Computed values

When a silicon vacancy in alpha-quartz SiO₂ (net spin 0 μB at charge 0 and 1 μB at charge -1, in a metastable form at charge -1) is calculated with HSE06 (remark: a lower electronic state was found; one charge is never the lowest (negative U); one vibration describes it poorly; from an extrapolated curve; such barriers missed their lab check, and real ones can be far lower), the classical capture barrier from the configuration-coordinate curves (electron capture at charge 0) is 0.08 eV, the Marcus capture barrier (electron capture at charge 0) is 0.02 eV and the Marcus capture barrier (hole capture at charge -1) is 0.01 eV.
When a boron–zinc defect pair (B_Si–Zn_Si) in diamond cubic Si [No. 227] (net spin 0 μB at charge -1 and 1 μB at charge -2) is calculated with HISS (remark: the pair isn't bound at some charges; such barriers missed their lab check, and real ones can be far lower), the classical capture barrier from the configuration-coordinate curves (electron capture at charge -1) is 0.01 eV and the Marcus capture barrier (electron capture at charge -1) is 0.00 eV.